Calculated properties

lanthanum chromite (LaCrO3) (space group Pnma) (collinear AFM, moments changing sign from one (110) plane to the next) was studied in GGA-PBE, where its calculated bandgap equals 1.45 eV. When LaCrO3 (Pnma) is measured, the band gap is 3.21 eV (powder). Within SevenNet-l3i5 (machine-learned potential), TiSiO<sub>4</sub> (space group P2, No. 3) (+3% strain along [001], no Poisson relaxation) is found to have a strain energy E<sub>s</sub> of 5.669 meV atom⁻¹ and a uniaxial stress σ (positive in tension) of 3.626 GPa.